DFT results

r²SCAN+rVV10 run on YHfNi2Al4 in Amm2, (010)-oriented surface, 6.1 Å thick finished: density of states within about 0.2 eV of the Fermi level = 0.723 states/eV per atom